DFT results

[harmonic transition-state theory on optB88-vdW//rev-vdW-DF2] surface step Rh(C2H4)2(acac)* → Rh(C2H4)2* + acac* on the Rh(211) surface, acac: acetylacetonate (remark: the same calculation in rev-vdW-DF2 missed its lab check on barriers; a pose with a barely broken bond is lower): log10 of the backward rate constant in s⁻¹ (300 °C, per site at unit coverages) = -2.5
[harmonic transition-state theory on r2SCAN+rVV10//rev-vdW-DF2] surface reaction CH3N(C)CH2CH2N(CH)CH3_ads → CH3N(C)CH2CH2N(C)CH3_ads + H_ads on CoAl(110), Al/Co termination (remark: the same calculation in rev-vdW-DF2 missed its lab check on barriers; no saddle was found on the path; the slab's lower magnetic state isn't used): log10 of the backward rate constant in s⁻¹ (300 °C, per site at unit coverages) = 2.1